First-principles data

| crystal | symmetry | functional | energy of formation [eV per atom] |
|---|---|---|---|
| Ni2Rh7 | P-31m | r2SCAN | 0.0 |
| monoclinic La8CoNiPt2 | #10 | r2SCAN | -0.4 |